Q: What does PET-MAD-S 1.6 (machine-learned potential) give for Hg4S2SeTe [R3m, No. 160]?
A: The bulk modulus B0 is 46 GPa.

Task: estimate the PET-OMat-S (machine-learned potential) result for KNaIn2Si2 [P4mm].
Answer: C44 10.51 GPa, νH 0.301, aggregate compressional wave velocity VP 3.468 km/s, polycrystalline transverse sound velocity 1.849 km/s and Debye temperature from elastic constants 203.1 K

Task: estimate the r2SCAN result for Mg2YAu2 [I4/mmm].
Answer: ρ 8.277 g/cm^3, average distance from each atom to its closest neighbor 2.829 Å, lattice constant a 4.090 Å, lattice parameter c 12.75 Å and average distance from the Au site to its first coordination shell 2.736 Å

Task: estimate the BEEF-vdW result for SiBr2Cl [C2/m] (at 1 GPa).
Answer: theoretical band gap 4.23 eV

Task: estimate the PET-OMat-S (machine-learned potential) result for Mg4AuGa [I422] (on the lattice of Mg4CuGa) (remark: without LO-TO splitting).
Answer: maximum zone-center phonon frequency (no LO-TO splitting) 274 cm-1

Q: What does r2SCAN give for Sr6Bi3IBr2 [C2/m, No. 12]?
A: The wavenumber of the lowest-lying optical phonon at the Brillouin zone centre (negative if imaginary) is 28.66 cm-1.

Q: What does r2SCAN give for Cd4Hg2S3TeSe2 [Cm] (-3.6% biaxial strain in the (001) plane)?
A: The mean atomic volume is 27.1 Å^3/atom.

Q: What does r2SCAN give for Sc2LaAl9 [R-3m]?
A: The ρ is 3.466 g/cm^3, the average distance from each atom to its closest neighbor is 2.776 Å, the lattice constant a is 5.491 Å, the lattice parameter c is 25.96 Å and the Sc-site bond length averaged over the 16 nearest neighbours is 3.228 Å.